We ran DFT-HSE06 on Pb5STe2Se2 in Imm2 (+0.5% uniaxial strain along [010]) and found that its longest distance from Pb to its first shell of neighbours is 3.237 Å.